## (101) surface of α-cristobalite SiO<sub>2</sub> with a single-silanol density of 4.9 nm⁻², etch step (*O)3SiF + HF(g) → (*O)2SiF2 + *OH (HF breaking the Si-O back bond; biaxially strained by -2%), supercell cross-section 1.57 nm²
HSE06-D3(BJ)//r2SCAN+rVV10 with a CCSD(T) cluster correction results
remark: r2SCAN+rVV10 missed its lab check on barriers; a lower path may exist
E<sub>a</sub> (from the adsorbed state): 1.85 eV
relative TS energy (separated reactants = 0): 1.23 eV
back-reaction barrier: 0.96 eV